Computed values

At the PBEsol + Boltzmann transport with a constant mean free path level, Nb2Se (C2/m) (r2SCAN-relaxed structure, b < c < a) (remark: not checked against measurements) shows a relative resistivity change in a transverse magnetic field (orbital effect, averaged over three axes, B times mean free path of 100 T nm) of 3.9 %, a relative resistivity change in a transverse magnetic field (orbital effect, averaged over three axes, B times mean free path of 1000 T nm) of 94 %, a longitudinal orbital magnetoresistance Δρ/ρ at Bℓ = 100 T nm, averaged over three axes of 1.8 % and a longitudinal orbital magnetoresistance Δρ/ρ at Bℓ = 1000 T nm, averaged over three axes of 39 %.
According to B2GP-PLYP-D3(BJ)//ωB97X-D3(BJ), gaseous PF2Br (name: bromodifluorophosphine) (remark: not checked against measurements) has an adiabatic IE of 10.31 eV, an EA_adiab of 0.93 eV and an anion VDE of 3.52 eV.
At the rev-vdW-DF2 level, AlEt3 adsorbed on bare Mo(110) (molecular adsorbate, areal density 0.89 nm⁻²) (remark: at best metastable, as a reacted form is lower in r2SCAN+rVV10) shows a shortest Al_ads–Mo_surf bond distance of 2.70 Å.
According to HSE06, interstitial Ru in 4H-SiC (P63mc) (in its lowest form at each charge) (remark: not checked against measurements) has a ΔV_rel (q = +2, EF = EV) of 10.9 Å^3, a defect relaxation volume in charge state +2 at EF = E_CBM of 11.6 Å^3, a formation energy shift per percent of tensile biaxial (001) strain, q = +2, at EF = EV of -408 meV/% and a formation energy change per unit tensile strain under [100] uniaxial stress, q = +2, EF at the valence band maximum of -161 meV/%.
At the ωB97X-D3(BJ) level, the ligand redistribution CrO2Cl2(g) + BH3(g) → CrH(O)2Cl(g) + BH2Cl(g) (remark: a species has a lower, rearranged form) shows a length of the newly formed Cr–H bond in the first product of 1.55 Å, a Mayer bond index for the Cr-H bond formed in the first product of 0.83 and a partial atomic charge (Hirshfeld) on Cr in product 1 of 0.69 e.
At the r2SCAN with semicore states level, a Zn atom (bonded to 5 O at 2.01 to 2.19 Å) in amorphous In-Ga-Zn oxide (In:Ga:Zn = 1:3:2) (defect-free, quenched sample 5) (remark: such values missed their lab check; a learned potential made the glass) shows a ⁶⁷Zn quadrupolar coupling constant C_Q of -19.8 MHz.
According to transition-state theory on rev-vdW-DF2//r2SCAN+rVV10, tetrakis(dimethylamido)hafnium adsorbed on a full inhibitor layer of methanesulfonic acid (bound by MeSO3H → CH3SO3* + ½ H2; 6.1 per nm²), less one molecule per cell, on pristine W(110) (1.48 nm² supercell, gas pressure 10 Pa) (remark: not checked against measurements; its electronic state is in doubt; with estimated vibrations) has a log10 θeq of the intact molecule at 250 °C, neglecting reactions of -9.8.
At the RPBE level, platinum cluster containing 2 atoms, supported on ruthenium(0001) (adsorption only, no surface reaction) (remark: the same calculation in r2SCAN+rVV10 missed its lab check) shows an energy of the heaped or upright form less the flat-lying form of 2.21 eV.
According to r2SCAN+rVV10, the reaction Ti* + 4 F* + 3 Sn(acac)2(g) → Ti vacancy + TiF(acac)3(g) + 3 SnF(acac)(g) at a top Ti atom (originally bonded to 4 O and 2 F) on fluorinated anatase TiO2(101) at an F density of 10.3 per nm² (in-plane supercell area: 1.16 nm2) (remark: this method missed its lab check on which materials etch) has an overall reaction energy, normalized per atom removed of 3.65 eV.
According to B3LYP-D4/C-PCM, the first intermediate in the aqueous cleavage of the Si-N bond of Si(NH2)2(OH)-NHSiH3 (a cluster model of silicon nitride) by water (helped by acetic acid) (3 further explicit waters, etchant at 1 mol/L, associative path; at this point: adduct) has a Si–N(leaving group) distance of 1.731 Å.
At the RPBE//rev-vdW-DF2 level, the surface reaction Nb(N(CH3)2)5(ads) → Nb(N(CH3)2)4(ads) + N(CH3)2(ads) on NbSi2(10-12) with Si termination (remark: this method puts whole depositions too far uphill) shows a surface reaction energy ΔE, each adsorbate in its own cell of -1.41 eV.
At the r2SCAN+rVV10 level, wurtzite GaN with 16.7% Gd on the cation sublattice ((0001) film, εxx = εyy = 0%, single SQS cell (Ga40Gd8N48)) (remark: not checked against measurements) shows a lattice constant a of 3.290 Å and a c of 5.267 Å.
According to ωB97M-V//ωB97X-D3(BJ), the gas-phase dissociation ScCl3(OH2) → ScCl2(OH2) + Cl (remark: not checked against measurements) has a dissociation energy at 0 K of 5.13 eV.
At the r2SCAN+rVV10 level, one CH4 molecule in OSG network (SiCOH) of composition Si22C22O33H66 with as many CH3 groups as silicon atoms (TS at the bottleneck of a single cell, center 1.88 Å from the nearest atom of the guest-free glass, closest contact d(H···H) = 2.06 Å) (remark: the glass is a bond-switching model; what the saddle joins is unconfirmed; the top is approximate, as no saddle converged) shows a guest harm. vib. freq. (highest, glass fixed) of 3170 cm⁻¹, a harmonic vibrational frequency of the guest's 2nd highest mode with the glass atoms frozen of 3150 cm⁻¹, a 3rd highest harmonic frequency of the guest (host atoms fixed) of 3130 cm⁻¹, a harmonic wavenumber ν̃ of the 4th highest guest mode in a rigid glass matrix of 3020 cm⁻¹, a harmonic wavenumber ν̃ of the 5th highest guest mode in a rigid glass matrix of 1550 cm⁻¹ and a harmonic wavenumber ν̃ of the 6th highest guest mode in a rigid glass matrix of 1540 cm⁻¹.
At the LAK on r2SCAN geometries level, an O atom (bonded to 2 In, 1 Ga and 1 Zn; 2.92 Å from the defect) at interstitial H (charge -1; as a hydroxyl; nearest metals Zn at 2.4 Å, In at 2.5 Å, In at 2.5 Å, In at 2.6 Å and In at 2.9 Å) in amorphous multicomponent oxide with In, Ga and Zn cations in a mole ratio of 2:3:1 (remark: such values missed their lab check; a learned potential made the glass; metals trap two of the electrons, and in HSE06 such forms are almost never as stable as charge +1; includes a lasting rearrangement of the glass) shows a C_Q (e²qQ/h) of ¹⁷O of 1.68 MHz.
According to ωB97M-V//ωB97X-D3(BJ), the gas-phase dissociation MnH(CO)5⁺ → Mn(CO)5 + H⁺ (remark: not checked against measurements; far from the other functionals; the double hybrid and the other functionals disagree) has an E_diss at 0 K of 8.18 eV.